## free-standing ZrO2 slab (parent phase: monoclinic P21/c, orientation: (011), cation layers: 8), at -1.5% biaxial strain, bare
r²SCAN+rVV10 results
remark: not checked against measurements
interlayer separation Δz between cation planes 1 and 2 (plane 1 at the surface, two-face average): 1.447 Å
interlayer separation Δz between cation planes 2 and 3 (plane 1 at the surface, two-face average): 2.169 Å
interlayer separation Δz between cation planes 3 and 4 (plane 1 at the surface, two-face average): 1.593 Å
interlayer separation Δz between cation planes 4 and 5 (plane 1 at the surface, two-face average): 2.145 Å

## free-standing HfO2 slab (parent phase: monoclinic P21/c, orientation: (100), cation layers: 6), at +1.5% biaxial strain, bare
r²SCAN+rVV10 results
remark: not checked against measurements
interlayer separation Δz between cation planes 1 and 2 (plane 1 at the surface, two-face average): 2.152 Å
interlayer separation Δz between cation planes 2 and 3 (plane 1 at the surface, two-face average): 2.762 Å
interlayer separation Δz between cation planes 3 and 4 (plane 1 at the surface, two-face average): 2.199 Å